Benchmark for Sn2O(SO4) (P-421c)

Density. Calculations give 4.133 g/cm³ with HSE06 hybrid DFT and 4.29 g/cm³ with r2SCAN meta-GGA. Measurements give 4.35 g/cm³ (calculated from X-ray cell).

Lattice constant a. Calculations give 11.18 Å with HSE06 hybrid DFT. Experiment gives 10.93 Å (tetragonal, X-ray diffraction).

Lattice constant c. Calculations give 8.982 Å with HSE06 hybrid DFT. Measurements give 8.931 Å (tetragonal, X-ray diffraction).